Within r2SCAN meta-GGA, monoclinic Pt3Ge2Si2 (C2/m, no. 12) is found to have an elastic constant C46 of -20.5 GPa.

monoclinic K2Li2CeSe4 (C2/m, no. 12) was studied in r²SCAN+rVV10, where its elastic constant C46 equals 1.6 GPa.

Within r²SCAN+U, triclinic Fe15O16 (P1, no. 1) is found to have an elastic constant C24 of -4.5 GPa, an elastic constant C25 of 4.2 GPa, an elastic constant C26 of -7.4 GPa, an elastic constant C34 of -6.7 GPa, an elastic constant C35 of -3.7 GPa and an elastic constant C36 of 4.6 GPa.

Within r2SCAN meta-GGA, SrAgScSe3 (P21/m) is found to have an elastic constant C11 of 61.6 GPa, an elastic constant C12 of 28.3 GPa, an elastic constant C13 of 41.5 GPa, an elastic constant C22 of 106 GPa, an elastic constant C23 of 37.1 GPa and an elastic constant C33 of 86.3 GPa.

Within r2SCAN meta-GGA, monoclinic CaScF5 (C2/c, no. 15) is found to have an elastic constant C46 of -9.4 GPa.

rhombohedral La6RhIr2Pd (R3, no. 146) was studied in r2SCAN meta-GGA, where its elastic constant C11 equals 68.3 GPa, its elastic constant C12 equals 37.6 GPa, its elastic constant C13 equals 35.2 GPa, its elastic constant C33 equals 68.7 GPa, its elastic constant C44 equals 20.8 GPa and its elastic constant C14 equals -0.7 GPa.

Within r²SCAN+rVV10, CuCdAlTe3 (Cm) is found to have an elastic constant C44 of 25.4 GPa, an elastic constant C55 of 23.0 GPa, an elastic constant C66 of 15.3 GPa, an elastic constant C15 of -2.3 GPa, an elastic constant C25 of -6.4 GPa and an elastic constant C35 of 9.1 GPa.

triclinic BaCo2(P2O7)2 (P-1, no. 2) was studied in r²SCAN+U, where its elastic constant C24 equals 1.5 GPa, its elastic constant C25 equals 2.4 GPa, its elastic constant C26 equals -15.4 GPa, its elastic constant C34 equals 4.9 GPa, its elastic constant C35 equals 2.3 GPa and its elastic constant C36 equals -5.9 GPa.

cubic Sc6Au2ON (Fm-3m, no. 225) was studied in r2SCAN meta-GGA, where its elastic constant C11 equals 226 GPa, its elastic constant C12 equals 80.3 GPa and its elastic constant C44 equals 77.3 GPa.

Within r2SCAN meta-GGA, monoclinic TaNbAs4 (Cm, no. 8) is found to have an elastic constant C46 of 17.0 GPa.

La3Ag2Au4 (C2/m) was studied in r2SCAN meta-GGA, where its elastic constant C11 equals 91.9 GPa, its elastic constant C12 equals 85.1 GPa, its elastic constant C13 equals 57.3 GPa, its elastic constant C22 equals 128 GPa, its elastic constant C23 equals 76.5 GPa and its elastic constant C33 equals 92.6 GPa.

Within r²SCAN+rVV10, monoclinic C14H11KO4 (C2/c, no. 15) is found to have an elastic constant C46 of 0.2 GPa.